clean (110)-oriented RuAl surface, C atom (bonded to H and 2 C, and to Ru of the surface; one of 2 alike) of intact adsorbed thiophene, surface concentration Γ = 1.00 nm⁻² by r2SCAN ΔSCF on r2SCAN+rVV10 geometries (remark: its lab check passed, but had no case like this; at best metastable, as a reacted form is lower) => Fermi-referenced C 1s XPS binding energy calibrated to a single measured peak 284.12 eV